Calculated properties

| Crystal | Space group | Case | Functional | Remark | Result |
|---|---|---|---|---|---|
| the gas-phase dissociation ZnH(tBu) → ZnH + tBu | - | - | ωB97M-V//ωB97X-D3(BJ) | not checked against measurements | bond cleavage energy at 0 K 2.52 eV |
| IGZO | R3m, No. 160 | substitutional Sb on the Zn site (SbZn) | HSE06 + a hydrogenic model with r2SCAN's band mass | the host's gap may be too narrow | transition level ε(+/0) measured from the VBM 3.01 eV; transition level ε(+/0) measured down from the CBM 0.03 eV |
| SiH2F⁺ + Br + 2e⁻ channel in electron ionization of gaseous SiH2FBr | - | - | B2GP-PLYP-D3(BJ)//ωB97X-D3(BJ) | not checked against measurements | thermochemical onset at 0 K 12.10 eV |
| anatase TiO2 with 2 Ga for Ti and 2 Cl for O in 8 formula units | - | lowest arrangement found, stress-free, space group P21, the ideal anatase cell's axes a ≤ b | PBEsol on r2SCAN+rVV10 geometries | not checked against measurements; the anatase cell is probably only metastable | ⟨Z*aa⟩ of O -2.88 e; mean Born effective charge Z*bb of O -2.88 e; average c-axis Born charge of oxygen -2.36 e; ⟨Z*aa⟩ of Cl -1.13 e; mean Born effective charge Z*bb of Cl -1.13 e; average c-axis Born charge of chlorine -1.38 e |